Computed values

With vdW-DF3-opt2, we obtain for AgCuGe₂La(100) (I-4m2, tetragonal) (t_film = 4.3 Å) (remark: doubtful: it includes the strain energy of another functional's geometry) a surface energy of 1.27 J/m².
With HSEsol, we obtain for V substituting for Cr (4-fold site) in MgCr5Se8 (I-4m2) (1 in 10) a net spin moment of the cell of 31 μB and a largest spin moment on one atom of 3.895 μB.